DFT results

When the recoil ejection of H from the surface of (0001) surface of β-Si3N4 bearing 6.0 F and 6.0 NH per nm² (kick 25° from the outward normal at a random open azimuth to the H atom, which has 1 H-N bond to the surface and lies 0.45 Å below the highest atom, 1.50 nm² cell at 0 K, one trajectory after a recoil of 5.845 eV) is calculated with r2SCAN molecular dynamics, the restoring force on H at 2.02 fs is 5.45 eV/Å, the restoring force on H at 5.49 fs is 2.56 eV/Å, the restoring force on H at 42.12 fs is -0.52 eV/Å, the restoring force on H at 49.06 fs is -0.08 eV/Å, the restoring force on H at 54.45 fs is 0.02 eV/Å and the restoring force on H at 60.73 fs is 0.02 eV/Å.
We ran r2SCAN molecular dynamics on the recoil ejection of H from the surface of pristine W(110) after an uptake of 10.6 H atoms nm⁻² (3.454 eV H recoil perpendicular to and away from the surface, outermost site, 3 H–W surface bonds, cell area 0.85 nm², 0 K, one run) and found that its restoring force on H at 2.15 fs is 1.82 eV/Å, its restoring force on H at 4.65 fs is 2.08 eV/Å, its restoring force on H at 7.95 fs is 1.70 eV/Å, its restoring force on H at 12.65 fs is 0.59 eV/Å and its restoring force on H at 18.82 fs is 0.26 eV/Å.